DFT results

Crystal	Space group	Case	Functional	Remark	Result
pristine copper (111) surface	-	one impact of a neutral 15 eV Ar atom, incident perpendicular to a 0 K slab, targeted 0.1 Å from the uppermost Cu atom, undeflected path passing 0.10 Å from a top Cu atom and 1.36 Å from one 2.1 Å below the top, depths positive below and negative above the uppermost host atom	r2SCAN molecular dynamics	one trajectory, not a mean	distance from the projectile to its nearest atom (at 1.3 fs) 3.99 Å; distance from the projectile to its nearest atom (at 8.9 fs) 3.34 Å; distance from the projectile to its nearest atom (at 16.6 fs) 2.69 Å; distance from the projectile to its nearest atom (at 24.4 fs) 2.05 Å; distance from the projectile to its nearest atom (at 35.1 fs) 1.50 Å; distance from the projectile to its nearest atom (at 60.2 fs) 3.02 Å
layer of fluorine (7.1 atoms/nm²) sandwiched between two (110) surfaces of C11b-type WSi2	-	sequence from the lowest layer up, close-packed atomic rows parallel to each other	r²SCAN	an idealized interface; a lower structure may exist	mean Bader charge of the interlayer's F atoms -0.88 e; shortest F-Si distance 1.65 Å; shortest F-W distance 2.10 Å
the reaction Al(C2H5)Cl* → AlCl* + C2H5* on Al/Ir-terminated IrAl(110)	-	-	harmonic transition-state theory on optB88-vdW//rev-vdW-DF2	the same calculation in rev-vdW-DF2 missed its lab check on barriers	log10 of the forward rate constant in s⁻¹ (200 °C) 5.2; log10 of the forward rate constant in s⁻¹ (300 °C) 6.5; log10 of the forward rate constant in s⁻¹ (400 °C) 7.3; log10 of the backward rate constant in s⁻¹ (300 °C, per site at unit coverages) 5.4
amorphous Al2O3 with 7.2 OH/nm²	-	reaction [C4H10O3P]* + Ru(tmm)(CO)3 → [C4H10O3P]Ru(tmm)(CO)2* + CO (Ru(tmm)(CO)3 = tricarbonyl(trimethylenemethane)ruthenium) at a full inhibitor layer of butylphosphonic acid (bound by BuPO3H2 + OH* → PC4H10O3* + H2O; 5.4 per nm²), supercell area 1.11 nm², p_gas = 10 Pa	transition-state theory on rev-vdW-DF2//r2SCAN+rVV10	not checked against measurements; from a constrained structure, not a true saddle; one patch of a glass that a learned potential made; the final products' energy is unknown; the reference layer relaxed to a lower form; the slab has a lower form; with estimated vibrations	log10 of the net rate per site in s⁻¹, ignoring competing reactions (150 °C) -43.4; log10 of the net rate per site in s⁻¹, ignoring competing reactions (250 °C) -35.4; log10 of the net rate per site in s⁻¹, ignoring competing reactions (350 °C) -30.0
wurtzite GaN alloyed with Gd at 16.7% of the cation sites	-	(0001) layer biaxially strained by +2%, one quasi-random Ga40Gd8N48 structure, one polar domain	r²SCAN	not checked against measurements	piezoelectric constant e33 1.51 C/m²; piezoelectric constant e31 -0.38 C/m²; piezoelectric constant e15 -0.20 C/m²; piezoelectric constant e31,f of a clamped film -0.95 C/m²
amorphous multicomponent oxide with In, Ga and Zn cations in a mole ratio of 2:1:1	-	Zn atom (neighbours O at 1.93, 1.95, 2.01 and 2.17 Å; nearest metal In at 2.97 Å; 2.18 Å from the defect) at an O vacancy (charge +1; the missing O was bonded to 3 In and 1 Zn; nearest metals In at 2.1 Å, Zn at 2.2 Å, In at 2.3 Å, In at 2.5 Å and Ga at 3.3 Å)	LAK on r2SCAN geometries	a learned potential made the glass; it may ionize in a larger cell; this form is never the stable one in HSE06	net s spin on the atom (in its PAW sphere) 0.007 electrons; net p spin on the atom (in its PAW sphere) 0.003 electrons; net d spin on the atom (in its PAW sphere) 0.004 electrons
conversion of adsorbed H2O and adsorbed chlorine into adsorbed HCl and adsorbed OH on W(110)	-	-	rev-vdW-DF2	not checked against measurements	reaction energy (each species adsorbed separately) 1.05 eV
clean Si(111)-(2×2) with adatoms	-	reaction SiH4(g) → SiH3* + H* (dissociative adsorption; SiH3 goes to the Si rest atom and H to the Si adatom) at an adatom and the nearest rest atom (bare Si and bare Si), periodic surface cell, 1.54 nm²	r2SCAN+rVV10	this method missed its lab check on barriers	activation barrier (from the adsorbed state) 0.74 eV; transition-state energy (relative to the separated reactants) 0.49 eV; reverse barrier 2.40 eV; overall barrier (largest rise from any state to a later one) 0.74 eV
clean AlN (11-20)	-	reaction Zn (adatom) + Al (top layer) → Zn (top layer) + Al (adatom) (an adatom's exchange into the top layer), periodic surface cell, 1.07 nm²	transition-state theory on HSE06-D3(BJ)//r2SCAN+rVV10	not checked against measurements	log10 of the rate constant of crossing the barrier in s⁻¹ (1100 °C) 2.4; log10 of the rate constant of crossing the barrier in s⁻¹ (1350 °C) 4.0; log10 of the rate constant of crossing the barrier in s⁻¹ (1600 °C) 5.2
rearranged amorphous Si3N4 with NH2 and NH groups	-	recoil ejection of NH2 from the surface, single 6.206 eV recoil event, entire NH2 fragment knocked perpendicularly away from the surface, initially held by 1 N–Si bond with its N atom 0.75 Å lower than the highest atom, lateral cell area 1.16 nm², 0 K	r2SCAN molecular dynamics	a learned potential made the glass	gain in potential energy (at 6.34 fs) 1.63 eV; gain in potential energy (at 15.1 fs) 3.37 eV; gain in potential energy (at 25.6 fs) 4.55 eV; gain in potential energy (at 42.1 fs) 5.10 eV; gain in potential energy (at 61.12 fs) 5.32 eV
amorphous multicomponent oxide with In, Ga and Zn cations in a mole ratio of 5:1:3	-	In atom (with a share of the trapped electrons; neighbours O at 2.12, 2.21, 2.22, 2.23 and 2.23 Å; nearest metal Zn at 2.91 Å; 2.06 Å from the defect) at an O vacancy (charge 0; the missing O was bonded to 2 In and 1 Zn; nearest metals In at 1.4 Å, In at 2.1 Å, Zn at 2.2 Å, In at 3.2 Å and Zn at 3.3 Å)	HSE06 on r2SCAN geometries	such values missed their lab check, which had only other elements; a learned potential made the glass; the sign means little, as η is near 1	quadrupole coupling C_Q of ¹¹⁵In 92 MHz; field-gradient asymmetry η 0.92
step from cyclo[C(C(C)(CH3))CCHC(CH3)(O)CHCH]* and O* (initial state) to cyclo[C(C(C)(CH2))CCHC(CH3)(O)CHCH]* and OH* (final state) on the Ru(10-11) facet	-	-	optB88-vdW//rev-vdW-DF2	not checked against measurements	reaction energy (each species adsorbed separately) 0.48 eV
Σ5 (210)[001] symmetric tilt grain boundary in fluorite NiSi2	-	-	RPBE	not checked against measurements; a lower structure may exist	grain boundary energy 0.784 J/m²
bixbyite In2O3	Ia-3	vacancy of In, charge -2, spin 1/2, on the In site with 6 O at a mean 2.19 Å, about C1 symmetry, nucleus: In with 6 O at 2.11 to 2.24 Å, 2.23 Å from the atom with the most spin	PBEsol on HSE06 geometries	this charge is never the stable one	quadrupole coupling eQVzz/h of ¹¹⁵In 126 MHz; net spin on the atom (in its Voronoi cell) -0.004 electrons
solid In2(C6H14NO)2(Me)4 (C6H14NO has SMILES CNCC(C)(C)C[O-])	-	hypothetical molecular crystal isostructural with its aluminum counterpart, space group P21/c, 2 formula units per primitive cell	rev-vdW-DF2	-	shortest intermolecular In-C contact 4.29 Å
4H-SiC	-	N at an interstitial site, 4H polytype, charge 0, Cs symmetry, local vibrational mode: the 4th highest of 4, in a phonon gap	r²SCAN	its lab check passed, but had no case like this	harmonic wavenumber 678 cm-1; harmonic wavenumber (¹⁵N in place of ¹⁴N at the defect's N) 674 cm-1